Computed values

crystal  space group  system  theory  remark  result
tin molybdenum telluride SnMoTe4  P3m1, #156  -  r2SCAN+rVV10  -  unit-cell parameter a 3.858 Å; lattice constant c 13.66 Å; crystal density 6.839 g/cm³; mean nearest-neighbor separation 2.841 Å
InAlAsSb  R3m, #160  shear strain of +4.5% between the [0001] and [11-20] directions  revPBE  doubtful  DOS near EF (about ±0.2 eV) 0.027 states/eV per atom
TiCoBi intermetallic  F-43m, #216  in the unit cell of ZrCoBi  DFT-PBEsol  -  net spin moment 0.00 μB per atom
GeSiO4  Cmmm, #65  (001) plane strained biaxially by +1%  rigid-ion Morse (force field)  -  E_strain 2.506 meV per atom; average in-plane stress (σxx + σyy)/2 (tensile > 0) 4.408 GPa
zirconium silicate (ZrSiO4)  P4/nbm, #125  shear strain of +3% between the [100] and [001] directions  DFT-PBE  doubtful  me* 2.08 mₑ
Rb2Au2I5Cl  Cm  -2% biaxial strain in the (100) plane  DFT-PBEsol  doubtful: the gap is so narrow that the bands may be inverted  directional harmonic mean hole mass ⟨1/mh*⟩⁻¹ 0.198 mₑ
Hg4SeTe3  R3m, #160  (0001) plane strained biaxially by -1.5%  DFT-PBEsol  -  mean atomic volume 32.6 Å^3/atom
copper gallium tungsten oxide CuGaW2O8  C2/c, #15  (100) plane strained biaxially by -2%  WC  -  calculated minimum direct band gap 0.916 eV
Cd8S7Se  P3m1, #156  -  PET-OMAD-S (machine-learned potential)  -  mean atomic volume 25.1 Å^3/atom
yttrium scandium indium nitride YSc3InN5  R3m, #160  shear strain of +0.75% between the [1-100] and [0001] directions  DFT-PBEsol  -  E_strain 0.231 meV per atom; shear stress 0.827 GPa
BAl3As4  Amm2, #38  (100) plane strained biaxially by +3%  DFT-PBEsol  -  longest B–neighbour distance in the first coordination sphere 2.265 Å; out-of-plane strain normal to (100) -1.540 %
NbTeF2  P4/mmm, #123  -  DFT-PBEsol  -  crystal density 4.883 g/cm³; mean nearest-neighbor separation 2.188 Å; unit-cell parameter a 4.044 Å; lattice constant c 5.377 Å; mean bond length between the Te site and its 2 nearest neighbours 2.688 Å